DFT results

| crystal | functional | remark | log k upper limit (base 10, k in s⁻¹) at 300 °C and 100 Pa N2 |
|---|---|---|---|
| gas-phase reaction Al(MeCp)Cl2 → AlHCl2 + cyclo[C(CH2)CHCHCHCH] | transition-state theory on r2SCAN-D4//PBE0-D3(BJ) with Lindemann falloff | the same calculation in ωB97M-V missed its lab check on main-group rates; the saddle lies below the separated products; a bond opens before this saddle, over an unknown barrier | -4.7 |